## CaYAg2Ga4 (Amm2)
r²SCAN results
elastic stiffness C11: 131 GPa
elastic stiffness C12: 52.8 GPa
elastic stiffness C13: 36.4 GPa
elastic stiffness C22: 145 GPa
elastic stiffness C23: 38.3 GPa
elastic stiffness C33: 146 GPa

## C13H8Cl2O (C2/c)
r²SCAN+rVV10 results
elastic stiffness C44: 4.3 GPa
elastic stiffness C55: 4.6 GPa
elastic stiffness C66: 7.9 GPa
elastic stiffness C15: 3.7 GPa
elastic stiffness C25: 1.2 GPa
elastic stiffness C35: -0.6 GPa